First-principles data

compound & system & method & result \\
\hline
[Hf(C3H4O3)(H2O)6]2+ (solvent: water) & dodecahedral, singlet, ligand bound by 1 alcohol O and 1 carboxyl O; ligand, in any protonation state: L-lactate & B3LYP-D4/C-PCM with no outer waters & bond length from Hf to the ligand's alcohol O 1.993 Å; Hf–O(carboxyl) distance 2.150 Å; shortest hafnium–water bond length 2.242 Å; longest Hf–OH2 bond length 2.335 Å \\
[Hf(C2H5O2)(OH)(H2O)6]2+ (solvent: water) & dodecahedral, singlet, ligand bound by 1 alcohol O, protonated at alcohol O; ligand, in any protonation state: ethylene glycol & B3LYP-D4/C-PCM with no outer waters & bond length from Hf to the ligand's alcohol O 1.973 Å; Hf–OH distance 2.019 Å; shortest hafnium–water bond length 2.299 Å; longest Hf–OH2 bond length 2.423 Å \\